First-principles data

hydroxylated monoclinic HfO2(001), with 7.6 bridging OH per nm², surface Hf atom (bonded to 6 O, and to P of the adsorbate; 1.1 Å below the adsorbate-free surface's top heavy atom) beside intact adsorbed PH3, coverage 0.95 per nm²; r²SCAN+rVV10; shortest Hf–O bond length 1.98 Å; longest Hf–O bond length 2.23 Å; substrate–adsorbate bond distance d(Hf–P) 2.96 Å